Au3BaPt2 (No. 191), point defect V_{Ba}^{0}, 36-site supercell, all Δμ = 0 relative to the elemental phases; r2SCAN (remark: doubtful: two programs disagree under PBEsol); formation energy E_f: 4.86 eV
Hf4P5 (No. 87); r2SCAN; power reflection coefficient at 589 nm: 38.02 %; refractive index at a wavelength of 589 nm: 3.241; optical extinction coefficient at a wavelength of 589 nm: 1.711; refractive index at a wavelength of 193 nm: 1.903; optical extinction coefficient at a wavelength of 193 nm: 2.206
Ag2Au2Sr (No. 139), point defect In_{Ag}, 1 out of 10; r2SCAN+SOC (remark: doubtful: it includes the strain energy of another functional's geometry); energy of substitution: -0.49 eV
NaTl2MnCl6 (I4/m), neutral Cl vacancy (next to 1 Mn), 30-atom cell; r2SCAN; mean radial shift ⟨Δr⟩ of the defect's first neighbours (negative if inward): 0.039 angstrom; largest displacement of a host atom: 0.580 angstrom
O9RhSr3Ti2 (No. 164), point defect Fe_{Ti}, 1 out of 6; r2SCAN (remark: doubtful: the run may have ended in a false, metastable or unconverged electronic or spin state); a-axis length: 5.507 angstrom; unit-cell edge length c: 6.750 angstrom; average distance from the impurity site to the 6 nearest atoms: 1.866 angstrom; change in cell volume per atom: -0.991 %
Ge4Ni4Sc3 (No. 71); HSE06; DOS within ~0.4 eV of E_F: 0.341 states/eV per atom
Sr4Cd2BiSb3 (Cm); PBEsol; harmonic mean of the directional hole effective masses: 0.141 m_e; mixing energy relative to Sr2CdSb2 and Sr2CdBi2 in the Cmc21 structure: 0.950 meV atom⁻¹
ordered Rb0.75K0.25Na0.5Li0.5Te (No. 42); PBEsol; effective mass of electrons: 0.22 m_e